DFT results

- MnZnSb2O7 (C2), -1.6% uniaxial strain along [010]: SevenNet-0 (machine-learned potential) elastic strain energy 0.386 meV/atom, uniaxial stress (+ tensile, − compressive) -0.504 GPa
- hexagonal-diamond germanium (P63/mmc, no. 194), +0.5% axial strain in the [11-20] direction: DFT-LDA elastic strain energy 0.230 meV/atom, uniaxial stress (+ tensile, − compressive) 0.683 GPa
- Pb6ZnSe7 (R-3m), +3.6% uniaxial strain along [0001], other dimensions held: PET-OMAD-S (machine-learned potential) elastic strain energy 7.829 meV/atom, uniaxial stress (+ tensile, − compressive) 2.583 GPa
- ordered Hf0.25Zr0.75O2 (C2/m, no. 12), -4.5% [010] uniaxial strain, lateral dimensions fixed: DFT (PBEsol) elastic strain energy 41.18 meV/atom, uniaxial stress (+ tensile, − compressive) -23.60 GPa
- SiO2 (C2), +1.5% biaxial strain in the (001) plane: non-SCC DFTB (tight binding) elastic strain energy 2.842 meV/atom, average of the two in-plane principal stresses (tension taken as positive) 1.867 GPa
- wurtzite carborundum, +1.5% (0001) biaxial strain: DFT (PBE) elastic strain energy 8.196 meV/atom, average of the two in-plane principal stresses (tension taken as positive) 8.247 GPa
- CuInSSe (I212121, no. 24), -4.5% (001) biaxial strain: DFT-LDA elastic strain energy 22.53 meV/atom, average of the two in-plane principal stresses (tension taken as positive) -3.740 GPa
- rutile tin(IV) oxide (P42/mnm, no. 136), +3% (001) biaxial strain: PW91 elastic strain energy 16.21 meV/atom, average of the two in-plane principal stresses (tension taken as positive) 6.333 GPa
- InGaAlP3 (P3m1, no. 156), +0.75% (11-20) biaxial strain: PET-OMAD-S (machine-learned potential) elastic strain energy 1.103 meV/atom, average of the two in-plane principal stresses (tension taken as positive) 1.081 GPa
- Ta5NbN3 (Cm, no. 8), -1% (001) biaxial strain: MACE-MPA-0 (machine-learned potential) elastic strain energy 3.371 meV/atom, average of the two in-plane principal stresses (tension taken as positive) -3.970 GPa
- Sc2AgCuCl8 (P-4), +1.5% biaxial strain in the (110) plane: SevenNet-l3i5 (machine-learned potential) elastic strain energy 0.276 meV/atom, average of the two in-plane principal stresses (tension taken as positive) 0.107 GPa
- Ge5Si (Imm2), -1% uniaxial strain along [100]: Tersoff (force field) elastic strain energy 1.000 meV/atom, uniaxial stress (+ tensile, − compressive) -1.441 GPa
- LiCa4GaAs4 (Cm), +2.4% uniaxial strain along [001]: DFT (PBE) elastic strain energy 1.865 meV/atom, uniaxial stress (+ tensile, − compressive) 1.036 GPa
- In3Sb (Pmm2, no. 25), ε_biax = -3.6% in the (100) plane, all other strains zero: PET-OMAD-S (machine-learned potential) (remark: doubtful: it relaxed to a cell whose proportions differ from the given one's by over 8%) elastic strain energy 21.52 meV/atom, average of the two in-plane principal stresses (tension taken as positive) -4.071 GPa
- InGa4AlP6 (Cm), +1.5% biaxial strain in the (100) plane, other dimensions held: PET-OMAD-S (machine-learned potential) elastic strain energy 5.210 meV/atom, average of the two in-plane principal stresses (tension taken as positive) 2.563 GPa
- Fe2Ni (P-3m1, no. 164), -0.75% (10-10) biaxial strain: PET-OMat-S (machine-learned potential) elastic strain energy 1.029 meV/atom, average of the two in-plane principal stresses (tension taken as positive) -1.967 GPa